Calculated properties

Q: What does G0W0@ωB97X-D3(BJ)//ωB97X-D3(BJ) give for gaseous In(allyl)Me2 (name: (allyl)dimethylindium) (remark: not checked against measurements)?
A: The IE of occupied level 2, numbered from the top with degenerate levels merged is 9.4 eV, the IE of occupied level 3, numbered from the top with degenerate levels merged is 10.6 eV, the IE of occupied level 4, numbered from the top with degenerate levels merged is 12.4 eV, the IE of occupied level 5, numbered from the top with degenerate levels merged is 13.0 eV, the IE of occupied level 6, numbered from the top with degenerate levels merged is 13.6 eV and the IE of occupied level 7, numbered from the top with degenerate levels merged is 14.5 eV.

Task: estimate the rev-vdW-DF2 result for the band of the antisymmetric C-H stretch of CH3 bonded to Hf (2 modes per cell) at the reacting site after the step O-H* + Hf(MeCp)2Me(OMe) → O-Hf(MeCp)2Me* + MeOH on Q³ α-cristobalite SiO2(101) surface (4.9 SiOH nm⁻²) (1.6 nm² per periodic cell) (remark: not checked against measurements; the product may have lower forms).
Answer: out-of-plane IR intensity per cell 9.5 km/mol

Task: estimate the ωB97M-V//ωB97X-D3(BJ) result for Nb–iPr bond cleavage in gaseous Nb(iPr)Cl4 to form NbCl4 and iPr (remark: not checked against measurements).
Answer: 0 K bond dissociation energy 1.33 eV

Q: What does r2SCAN on PBEsol geometries give for S_W at a ⟨100⟩-type edge dislocation in tungsten in No. 229 (b = ⟨100⟩, ξ ∥ ⟨011⟩, (011) glide plane, defect repeated periodically every 8.9 Å along the line) (remark: this method missed its lab check)?
A: The defect–dislocation interaction energy, with attraction counted as positive is 3.26 eV.

Q: What does PBEsol ΔSCF on HSE06 geometries give for an Al atom (bonded to 3 O at 1.86 to 1.90 Å and 1 Zr at 3.03 Å; 1.7 Å from the defect's centre; 1.7 Å into the amorphous Al2O3 from the interface) at an O vacancy (charge -1; spin moment 1 μB; 0.1 Å into the amorphous Al2O3 from the interface) in a stack of a-ZrO2/a-Al2O3 stack (remark: atoms' shifts narrowly missed their lab check; one small model of the interface; the mean of any spin-split line; the frozen core made Al's shifts 12% off in test molecules)?
A: The Al 2p BE shift (reference: mean peak position inside the amorphous Al2O3, defect absent) is -1.33 eV.

Q: What does r2SCAN meta-GGA give for a Ga atom (bonded to 4 O; to 5 O without the defect; 2.26 Å from the defect) at an O vacancy (charge +2; the missing O was bonded to 3 In and 1 Ga; nearest metals Ga at 2.3 Å, In at 2.3 Å, In at 2.4 Å, In at 2.7 Å and Ga at 2.9 Å) in a-InGaO (In:Ga = 1:2) (remark: such values missed their lab check; a learned potential made the glass)?
A: The C_Q(⁷¹Ga) is -19.3 MHz and the electric-field-gradient (EFG) asymmetry η is 0.25.

Q: What does HSE06 on r2SCAN geometries give for an O atom (bonded to 2 Ga and 1 Zn; 3.29 Å from the defect) at interstitial H (charge -1; as a hydroxyl; nearest metals Ga at 2.4 Å, Ga at 2.5 Å, Ga at 2.6 Å, Ga at 3.0 Å and In at 3.1 Å) in amorphous In-Ga-Zn oxide (In:Ga:Zn = 1:4:1) (remark: such values missed their lab check; a learned potential made the glass; metals trap two of the electrons, and in HSE06 such forms are almost never as stable as charge +1)?
A: The ¹⁷O quadrupolar coupling constant C_Q is -3.74 MHz.

Task: estimate the r2SCAN molecular dynamics result for the recoil ejection of F from the surface of rearranged form of fluorinated β-Ga2O3(010), with terminal F and bridging F (recoil of the topmost F atom (1 F-Ga bond to the surface) at 25° to the outward normal, random open azimuth, 1.37 nm² supercell at 0 K) (remark: not checked against measurements).
Answer: est. post-escape outward K.E. of F (recoil energy 6.078 eV) 0.14 eV, est. post-escape outward K.E. of F (recoil energy 6.536 eV) 0.50 eV and est. post-escape outward K.E. of F (recoil energy 8.305 eV) 1.95 eV

Q: What does r2SCAN meta-GGA give for an In atom (bonded to 5 O; 3.97 Å from the defect) at interstitial H (charge +1; as a hydroxyl; nearest metals In at 2.5 Å, In at 2.6 Å, Zn at 2.7 Å, In at 2.8 Å and Zn at 2.9 Å) in a-InZnO (In:Zn = 2:1) (remark: such values missed their lab check, which had only other elements; a learned potential made the glass)?
A: The ¹¹⁵In quadrupole coupling C_Q (eQV_zz/h) is 158 MHz and the electric-field-gradient (EFG) asymmetry η is 0.63.

Task: estimate the PBEsol ΔSCF on r2SCAN+rVV10 geometries result for a C atom (bonded to O and Mo; one of 5 alike) of intact adsorbed Mo(CO)6 on bare monoclinic HfO2(001) (coverage 0.95 per nm²) (remark: not checked against measurements; the surface is metastable, as it has a lower form; a bond of the surface opens).
Answer: core-level C 1s binding-energy shift relative to C bonded to O and Mo in gaseous hexacarbonylmolybdenum -1.35 eV

Task: estimate the harmonic transition-state theory on RPBE//rev-vdW-DF2 result for SiH4(ads) → SiH3(ads) + H(ads) on acetylacetonate-covered Ir(211) (1.6 ligands/nm²) (1.82 nm² cell, acac: acetylacetonate) (remark: a bond is so stretched that an adsorbate may be little more than its pieces; the layer rearranges into a higher form than its reference, and a lower one may exist; an adsorbed state may be short-lived; the layer has a lower arrangement that the search missed; counts from the reactant's rearranged layer; the search may have missed a lower arrangement of the layer; the saddle is mainly another motion than the bond's breaking; further bonds break past the saddle).
Answer: 300 °C reverse rate constant per site at unit coverages, log10(k/s⁻¹) -19.6

Q: What does r2SCAN meta-GGA give for a Zn atom (bonded to 5 O; to 4 O without the defect; 2.49 Å from the defect) at interstitial H (charge -1; as a hydroxyl; nearest metals Zn at 2.5 Å, Zn at 2.6 Å, Ga at 2.7 Å, Zn at 2.7 Å and Ga at 2.7 Å) in a-GaZnO (Ga:Zn = 1:2) (remark: such values missed their lab check; a learned potential made the glass; metals trap two of the electrons, and in HSE06 such forms are almost never as stable as charge +1; includes a lasting rearrangement of the glass)?
A: The ⁶⁷Zn quadrupolar coupling constant C_Q is -26.4 MHz and the electric-field-gradient (EFG) asymmetry η is 0.81.

Q: What does HSE06 hybrid DFT give for P_O in macedonite (lead titanate) (2c site, 2-fold coordinated by titanium, average site–Ti distance 1.97 Å) (remark: a further charge may be stable; not checked against measurements)?
A: The most positive stable charge state is 7 e and the minimum stable charge q_min is -1 e.

Q: What does r2SCAN+rVV10 give for NH2 on the fluorinated rutile GeO2(110) surface carrying 5.6 terminal and 5.6 bridging F atoms per nm² (molecularly adsorbed at 0.93 per nm²)?
A: The shortest non-bonded adsorbate H to surface F distance is 2.28 Å and the maximum change in N–H bond length upon adsorption is -0.001 Å.

Task: estimate the rev-vdW-DF2//r2SCAN+rVV10 result for the reaction Al(hfac)2* + F* + Hhfac(g) → Al(hfac)3* + HF(g) at a top Al atom (originally bonded to 6 F) on α-AlF3(01-12), six-coordinated site (1.92 nm² slab cell) (remark: not checked against measurements; a state may be metastable).
Answer: ligand uptake energy (negative = exothermic) 1.40 eV

Task: estimate the r2SCAN-D4/SMD//B3LYP-D4 result for HO2⁻-mediated Ge–Ge bond oxidation of the Ge model cluster GeH2(GeH3)–GeH3 in water (no additional explicit waters, 1 M etchant, concerted oxidation) (remark: this method missed its lab check; with so few waters the barrier may be far off; ωB97M-V's barriers for Ge and SiGe are far above those from measured etch rates).
Answer: Gibbs energy of activation at 25 °C taken as the largest increase from the reactants or any preceding minimum 44.7 kJ mol⁻¹ and common logarithm of the transition-state theory (TST) rate per bond per second in 1 molar etchant at 25 °C 5.0

Task: estimate the HSE06 hybrid DFT result for Fe on In's site near the interface of amorphous HfO2 on amorphous In2O3 (3.0 Å into the amorphous In2O3 from interface 1) (remark: one site in one model; shallow levels aren't counted; includes a wider rearrangement of the stack).
Answer: stable charge state at the VBM of amorphous In2O3 3 e and stable charge state at the CBM of amorphous In2O3 0.00 e

Q: What does r2SCAN meta-GGA give for an In atom (bonded to 6 O; 3.81 Å from the defect) at interstitial H (charge -1; as H on metal; nearest metals In at 1.9 Å, In at 1.9 Å, In at 3.1 Å, In at 3.3 Å and Zn at 3.4 Å) in a-InZnO (In:Zn = 5:1) (remark: not checked against measurements; a learned potential made the glass; usually not the lowest form at this charge; without the cell's charged background, about 0.2 eV higher per unit of positive charge; with the core hole its sign may differ)?
A: The initial-state indium 1s core-electron binding energy minus its mean value in the film without defects is -0.02 eV and the initial-state In 1s core-level binding energy shift relative to the same atom in the defect-free structure is -0.08 eV.

Task: estimate the PBEsol on HSE06 geometries result for the Ta_Hf-Al_Zr complex in HZO in No. 7 (polar orthorhombic phase, Hf and Zr in alternate (001) planes, charge -1, spin 1/2, about C1 symmetry, nucleus: Al with 5 O at 1.82 to 2.06 Å, part of the defect, 3.86 Å from the atom with the most spin) (remark: the isotropic part lacks core polarization).
Answer: ²⁷Al Fermi contact coupling A_iso 0.03 MHz and ²⁷Al anisotropic hyperfine constant b (A∥ = a + 2b) 0.26 MHz

Q: What does B3LYP-D4/C-PCM with no outer waters give for the aqueous [Ce(C5H7O2)2(H2O)4]⁺ ion (square antiprismatic, doublet, ligand bound by 4 carbonyl O; ligand, in any protonation state: acetylacetonate)?
A: The shortest bond length from Ce to the ligand's carbonyl O is 2.412 Å, the longest bond length from Ce to the ligand's carbonyl O is 2.445 Å, the shortest bond distance between cerium and an aqua ligand is 2.641 Å and the longest Ce–water bond distance is 2.657 Å.

Q: What does HSE06 hybrid DFT give for Li_Al in 2H-aluminum nitride (net magnetization 1 μB (q = -1), 0 μB (q = -2)) (remark: such barriers missed their lab check, and real ones can be far lower)?
A: The electron capture barrier E_b (classical, CCD, initial charge state q = -1) is 2.26 eV and the Marcus barrier for valence-band hole capture by the -2 charge state is 0.30 eV.

Task: estimate the optB88-vdW//rev-vdW-DF2 result for SiH2I adsorbed on a silicon-terminated NbSi2(10-12) slab precovered with 16.3 fluorine atoms per nm² (slab cell with a surface area of 1.53 nm²) (remark: the same calculation in rev-vdW-DF2 missed its lab check on clean surfaces; the surface itself rearranges; the layer rearranges into a higher form than its reference, and a lower one may exist; an adsorbed state may be short-lived; a bond is so stretched that an adsorbate may be little more than its pieces; the layer has a lower arrangement that the search missed; may include a further rebuilding of the surface; the clean surface was searched harder than the layer).
Answer: ΔΔE_ads vs. clean surface (positive = weaker binding) 1.31 eV

Q: What does r2SCAN+rVV10 give for layered hexagonal (held flat) ZnO with Y on 12.5% of the cation sites and compensating vacancies on 6.25% of the cation sites (stress-free, one quasi-random Zn39Y6O48 cell)?
A: The effective coordination number of Zn is 4.3, the mean bond length around Zn is 2.021 Å, the effective coordination number of Y is 4.9, the mean bond length around Y is 2.219 Å, the effective coordination number of O is 4.0 and the mean bond length around O is 2.042 Å.

Q: What does r2SCAN with HSE06 band edges give for Bi on C's site in B4C in Cm (on the 2a site with 6 B neighbours at a mean 1.74 Å, in the growth that favours it most, with chemical potentials relative to the elements of 0 eV for Bi and -0.55 eV for C) (remark: not converged with the cell's size; an unsure finite-size correction; not checked against measurements)?
A: The formation energy at the VBM for charge state +3 is 6.94 eV.